Calculated properties

At the PBEsol level, Sc₂PbHfO₆ (R3̄) (at 3 GPa) shows an a-axis length of 5.631 Å, a unit-cell parameter c of 15.09 Å, a density of 6.871 g/cm^3 and a mean nearest-neighbour distance of 2.071 Å.

According to PBEsol, ordered Sc₀.₅In₀.₂₅Al₀.₂₅N (R3̄m) has an a-axis length of 3.145 Å, a unit-cell parameter c of 30.36 Å, a density of 5.512 g/cm^3, a mean nearest-neighbour distance of 2.190 Å, a distance from nitrogen to the closest atom in its first coordination shell of 2.135 Å and a longest center-to-vertex distance in the N coordination polyhedron of 2.286 Å.

At the r2SCAN level, Hg₃Te₂S (I4/mmm) (at 3 GPa) shows an a-axis length of 4.142 Å, a unit-cell parameter c of 17.47 Å, a density of 9.854 g/cm^3, a mean nearest-neighbour distance of 2.771 Å and a mean distance d_avg of the 6 nearest atoms from the Hg site of 2.925 Å.

According to PBE, La₂Mn₁₃Fe₄B₂ (C2/m) has an a-axis length of 9.708 Å, a b lattice parameter of 8.881 Å, a unit-cell parameter c of 6.521 Å and a conventional unit cell angle β of 98.80 deg.

According to PBE, CuFeP (P-62m) (at 4 GPa) has an a-axis length of 5.956 Å, a unit-cell parameter c of 3.424 Å, a density of 7.122 g/cm^3, a mean nearest-neighbour distance of 2.289 Å, a distance from phosphorus to the closest atom in its first coordination shell of 2.238 Å and a longest center-to-vertex distance in the P coordination polyhedron of 2.502 Å.

According to PBE, NiPdRh₄S₈ (F4̄3m) has an a-axis length of 9.846 Å, a density of 5.798 g/cm^3, a mean nearest-neighbour distance of 2.304 Å, a distance from rhodium to the closest atom in its first coordination shell of 2.366 Å and a longest center-to-vertex distance in the Rh coordination polyhedron of 2.395 Å.

According to PBE, ordered PbS₀.₅Se₀.₅ (R3̄m) (at 2 GPa) has an a-axis length of 4.263 Å, a unit-cell parameter c of 20.88 Å, a density of 7.965 g/cm^3, a mean nearest-neighbour distance of 2.995 Å and a mean distance d_avg of the 6 nearest atoms from the Pb site of 3.015 Å.

According to PBEsol, W₈CoNiSi₂ (P422) has an a-axis length of 5.906 Å, a unit-cell parameter c of 4.834 Å, a density of 16.20 g/cm^3, a mean nearest-neighbour distance of 2.480 Å, a distance from cobalt to the closest atom in its first coordination shell of 2.417 Å and a longest center-to-vertex distance in the Co coordination polyhedron of 2.511 Å.

Experimentally, MgGeN2 (Pna21) at ambient pressure has a density of 4.41 g/cm³ (X-ray density, X-ray powder diffraction). At the PBEsol level, MgGeN2 (P3m1) (at 2 GPa) shows an a-axis length of 3.194 Å, a unit-cell parameter c of 5.345 Å, a density of 4.393 g/cm^3, a mean nearest-neighbour distance of 1.869 Å, a longest center-to-vertex distance in the N coordination polyhedron of 2.132 Å and a volume change of -1.376 %.

At the PBEsol level, Mg₂BiNbN₄ (I4̄m2) shows an a-axis length of 4.511 Å, a unit-cell parameter c of 9.385 Å, a density of 7.069 g/cm^3 and a mean nearest-neighbour distance of 2.198 Å.

In the lab, unstrained Mn3O4 (I41/amd) shows a density of 4.82 g/cm³. In the lab, unstrained Mn3O4 (hausmannite, I41/amd) shows a = 5.762, c = 9.47 Å. At the PBE level, tetragonal spinel Mn₃O₄ (-1.5% [001] uniaxial strain) (remark: not the ground state) shows an a-axis length of 5.850 Å, a unit-cell parameter c of 9.470 Å, a density of 4.689 g/cm^3, a mean nearest-neighbour distance of 1.967 Å, a distance from oxygen to the closest atom in its first coordination shell of 1.956 Å and a longest center-to-vertex distance in the O coordination polyhedron of 2.033 Å.

At the PBE+U level, ScCd₂VO₆ (Cmc2₁) shows an a-axis length of 9.024 Å, a b lattice parameter of 10.80 Å and a unit-cell parameter c of 5.609 Å.

At the PBEsol level, Ti₃TaSi₄ (Pmmm) (-3.6% [001] uniaxial strain) shows an a-axis length of 3.617 Å, a b lattice parameter of 4.384 Å, a unit-cell parameter c of 7.283 Å, a density of 6.282 g/cm^3, a mean nearest-neighbour distance of 2.558 Å and a distance from tantalum to the closest atom in its first coordination shell of 2.595 Å.

At the PBE level, TaWN₂ (P3m1) (under biaxial strain of -1.6% in the (0001) plane) shows an a-axis length of 3.003 Å, a unit-cell parameter c of 12.64 Å, a density of 13.21 g/cm^3, a mean nearest-neighbour distance of 1.984 Å, a distance from tungsten to the closest atom in its first coordination shell of 1.964 Å and a longest center-to-vertex distance in the W coordination polyhedron of 2.101 Å.

At the PBE level, RbSnBr₃ (Pm3̄m) shows an a-axis length of 5.865 Å, a density of 3.654 g/cm^3 and a mean nearest-neighbour distance of 3.175 Å.

At the PBEsol level, ordered BaZr₀.₅Hf₀.₅O₃ (P4/mmm) shows an a-axis length of 4.173 Å, a unit-cell parameter c of 8.348 Å, a density of 7.314 g/cm^3 and a mean nearest-neighbour distance of 2.256 Å.